Calculated properties

| formula | symmetry | case | functional | remark | result |
|---|---|---|---|---|---|
| CsAlCl₄ (001) | Pnma, no. 62 | Cl termination above Cl and CsCl₂, from the bulk band edges | r2SCAN+rVV10 | - | electron affinity 1.86 eV |
| Pr₅Si₂O₈(SeO₃)₃F | P1̄, no. 2 | Zr incorporated on the Pr sublattice (ZrPr), Wyckoff position 2i (0.35, 0.47, 0.26) | r2SCAN with HSE06 band edges | - | zero phonon line (hole capture at charge -1) 3.16 eV; relaxation energy (hole capture at charge -1) 1.07 eV; mean phonon energy (hole capture at charge -1) 53 meV; classical barrier to nonradiative capture (hole capture at charge -1) 1.01 eV; emission peak if radiative (hole capture at charge -1) 2.09 eV; emission width at 300 K (hole capture at charge -1) 0.64 eV |
| Ca₃Ir₂C (111) | C2/c, no. 15 | Ca termination above Ca and Ca | DFT (r2SCAN) | - | outer atoms move out from slab middle (Ca) -0.17 Å |
| C₈H₆Cl₂O₄ | Pnma, no. 62 | S incorporated on the O sublattice (SO), 8d (0.1, 0.1, 0.12), μ_i fixed by the compound's decomposition products | r2SCAN+rVV10 with HSE06 band edges | Its formation energy is below zero at every Fermi level, so either the crystal takes up this defect in bulk, or a competing phase that would limit it isn't listed | formation energy with Fermi level in mid gap -0.39 eV |
| WO2Cl2 | Pmc21 | F on O's site, site 2a at 0 0.49 0.48 | r2SCAN+rVV10 with HSE06 band edges | further charges may be stable; Its formation energy is below zero at every Fermi level, so either the crystal takes up this defect in bulk, or a competing phase that would limit it isn't listed | zero phonon line (hole capture at charge 0) 2.25 eV; relaxation energy (hole capture at charge 0) 0.44 eV; mean phonon energy (hole capture at charge 0) 79 meV; lower bound on the Huang Rhys factor (hole capture at charge 0) 5.5; classical barrier to nonradiative capture (hole capture at charge 0) 1.89 eV; emission peak if radiative (hole capture at charge 0) 1.81 eV |
| SnP2O7 | P-1 | (1-10) surface, ending in O over O and PO | DFT (r2SCAN) | - | filled surface states above valence top 1.26 eV; empty surface states below conduction bottom 0.57 eV; tensile surface stress averaged over directions 1.3 N/m |
| Sc₅Se₆ (001) | C2/m, no. 12 | a half layer of Sc termination above 3 Se | DFT (r2SCAN) | - | tensile surface stress averaged over directions -0.5 N/m |
| rhombohedral LaAlO₃ | R3̄c, no. 167 | Mg–vacancy defect pair (MgAl–VO) | DFT (r2SCAN) | - | lowest energy found relative to the nearest pair (charge +1, 4.14 Å apart) 0.11 eV; lowest energy found relative to the nearest pair (charge +1, 4.34 Å apart) 0.10 eV; lowest energy found relative to the nearest pair (charge +1, 4.35 Å apart) 0.11 eV |
| cubic Y₂O₃ | Ia3̄, no. 206 | Ge–Zr defect pair (GeY–ZrY) | PBE0 | - | binding energy (positive if they attract) (Ge_Y(+1) + Zr_Y(+1) → Ge_Y–Zr_Y(+2)) -0.08 eV; binding energy (positive if they attract) (Ge_Y(-1) + Zr_Y(+1) → Ge_Y–Zr_Y(0)) 0.60 eV; binding energy (positive if they attract) (Ge_Y(-1) + Zr_Y(0) → Ge_Y–Zr_Y(-1)) 0.91 eV |
| Li4InAsO6 | C2 | self-trapped electron | DFT (r2SCAN) | - | trapping energy 0.70 eV; level below conduction band 2.70 eV; distortion energy 2.00 eV; hopping barrier 0.70 eV |
| SrVO₂(PO₄) | P2₁/c, no. 14 | (010) surface, O termination above Sr, O and O | DFT (r2SCAN) | - | filled surface states above valence top 0.45 eV; tensile surface stress averaged over directions 0.4 N/m |
| Ba₃SnTeS₄ | Cmcm, no. 63 | Sn on the Ba site (SnBa), Wyckoff position 4c at (0, 0.05, 0.25) | r2SCAN+rVV10 with HSE06 band edges | further charges may be stable; From another starting structure this defect rearranged the whole cell, so a lower form exists, its energies are upper limits, and its levels may be wrong | transition level above valence band (+2/+1) 0.10 eV; transition level below conduction band (+2/+1) 2.66 eV; transition level above valence band (+1/0) 0.39 eV; transition level below conduction band (+1/0) 2.37 eV |
| YMg₁₀Ag₂ (010) | Fmmm, no. 69 | a half layer of Ag termination above 2 Mg | DFT (r2SCAN) | - | outer atoms move out from slab middle (Ag) -0.50 Å |
| Nb₂P₄O₁₅ | P2₁, no. 4 | interstitial Li (Liᵢ) | r2SCAN with HSE06 band edges | - | unpaired electrons (charge +1) 0.00; unpaired electrons (charge 0) 1 |
| ordered In₀.₂₅Ga₀.₇₅N | P3m1, no. 156 | Ni incorporated on the Ga sublattice (NiGa), Wyckoff site 1b, x = 1/3, y = 2/3, z = 0.26 | r2SCAN with HSE06 band edges | further charges may be stable | zero phonon line (hole capture at charge -1) 1.38 eV; relaxation energy (hole capture at charge -1) 0.31 eV; mean phonon energy (hole capture at charge -1) 59 meV; lower bound on the Huang Rhys factor (hole capture at charge -1) 5.3; classical barrier to nonradiative capture (hole capture at charge -1) 0.92 eV; emission peak if radiative (hole capture at charge -1) 1.07 eV |
| BaSn₃As₃ | R3̄, no. 148 | - | r2SCAN+rVV10 | - | exfoliation energy 46.0 meV/Å²; exfoliation energy 139 meV/atom; exfoliation energy from a better stacking 67.3 meV/Å²; layer states at Fermi level 0.49 per eV per atom; layer work function 4.93 eV |
| wurtzite CdS (101̄0) | - | CdS termination above CdS | r2SCAN+rVV10 | - | outer atoms move out from slab middle (Cd) -0.57 Å; outer atoms move out from slab middle (S) 0.19 Å |
| 4H-SiC | - | Cl–F defect pair (Cl_C–Fᵢ) | DFT (r2SCAN) | - | transition level above valence band (+2/+1) 1.75 eV; transition level above valence band (+1/0) 2.08 eV; transition level above valence band (0/-1) 2.48 eV |
| L12 Mn3Rh | Pm-3m | (111) surface, ending in Mn3Rh over Mn3Rh | DFT (r2SCAN) | - | moment within spheres of topmost atoms (Mn) 4.02 μB |
| SnSbBS₄ (100) | P2₁, no. 4 | a half layer of S termination above B, from the bulk band edges | hybrid DFT (HSE06) | - | electron affinity 3.85 eV |
| RbNa2TmF6 | R3 | F vacancy, site 9b at 0.01 0.34 0.13 | r2SCAN with HSE06 band edges | - | zero phonon line (hole capture at charge 0) 7.06 eV; relaxation energy (hole capture at charge 0) 1.58 eV; mean phonon energy (hole capture at charge 0) 34 meV; lower bound on the Huang Rhys factor (hole capture at charge 0) 46.7; classical barrier to nonradiative capture (hole capture at charge 0) 4.73 eV; emission peak if radiative (hole capture at charge 0) 5.48 eV |
| Zr₅CuSn₃ | P6₃/mcm, no. 193 | neutral Cu vacancy (VCu), Cu-rich chemical potentials | DFT (r2SCAN) | - | defect formation energy 0.47 eV |
| skutterudite Ge₃Ir₂S₃ | - | Ge vacancy (VGe), Wyckoff site 18f, x = 0.02, y = 0.18, z = 0.34, optimal growth conditions for forming this defect | r2SCAN with HSE06 band edges | - | formation energy with Fermi level in mid gap 2.21 eV |
| LaPt₂ZnSi (100) | P4/nmm, no. 129 | LaPt₂ZnSi termination above LaPt₂ZnSi | DFT (r2SCAN) | - | tensile surface stress averaged over directions 1.4 N/m |